Computed values

Within r²SCAN+U+rVV10, PbFe7(SO4)8(OH)7·H2O (P1) is found to have a shear modulus of 35 GPa and an E of 90 GPa.